Computed values

| crystal | symmetry | method | remark | energy of mixing from Sr3FeSn2O9 and Ba3FeSn2O9 in the P-3m1 structure [meV/atom] |
|---|---|---|---|---|
| Ba2FeO9Sn2Sr | P3m1 | r2SCAN | doubtful: the cell and its end members may not have kept one structure | 2.289 |